Calculated properties

Calculations on monoclinic ordered Mg0.4Cd0.4Zn0.2S (#8) with r2SCAN+SOC (remark: doubtful) yield a harmonic average of the effective mass of holes over crystal directions of 0.567 m_e. With HSE06 hybrid DFT, we obtain for monoclinic Ti2GeO6 (#15) (remark: doubtful) a harmonic average of the effective mass of holes over crystal directions of 3.148 m_e. With r2SCAN+rVV10, we obtain for rhombohedral YScCSe (#160) a harmonic average of the effective mass of holes over crystal directions of 0.459 m_e. With r2SCAN meta-GGA, we obtain for monoclinic Sr2Nb2O7 (#12) a harmonic average of the effective mass of holes over crystal directions of 1.983 m_e. With PBEsol+D3(BJ), we obtain for monoclinic LiAuHg4In2S8 (#6) a harmonic average of the effective mass of holes over crystal directions of 1.794 m_e. With r2SCAN meta-GGA, we obtain for Ba5CaO6 (C2/m) (remark: doubtful) a harmonic average of the effective mass of holes over crystal directions of 1.045 m_e. Calculations on tetragonal Ag2AlBO4 (#82) with optPBE-vdW (remark: doubtful) yield a harmonic average of the effective mass of holes over crystal directions of 3.284 m_e. With SOGGA, we obtain for monoclinic ordered PbSn3Se2.5S1.5 (#8) a harmonic average of the effective mass of holes over crystal directions of 0.178 m_e. With DFT (PBEsol), we obtain for BiInSe3 (Pnma) a harmonic average of the effective mass of holes over crystal directions of 0.853 m_e, an arithmetic mean of the Voigt and Reuss shear moduli of 12.76 GPa, an E_VRH of 34.12 GPa, a Poisson's ratio νH in the Hill approximation of 0.337 and a polycrystalline longitudinal elastic wave velocity vl of 2.744 km s⁻¹. With MS-PBEl, we obtain for In2Se2S3 (C2/m) a harmonic average of the effective mass of holes over crystal directions of 0.380 m_e. Calculations on monoclinic ordered Mg0.75Zn0.25SiN2 (#5) with DFT (PBEsol) (remark: doubtful: it relaxed to a cell whose proportions differ from the given one's by over 8%) yield a harmonic average of the effective mass of holes over crystal directions of 1.716 m_e and a mixing energy relative to ZnSiN2 and MgSiN2 in the I-42d structure of -0.937 meV/atom. With r2SCAN+D3(BJ), we obtain for monoclinic RhSeI (#11) (remark: doubtful: two programs disagree under rev-vdW-DF2) a harmonic average of the effective mass of holes over crystal directions of 0.528 m_e.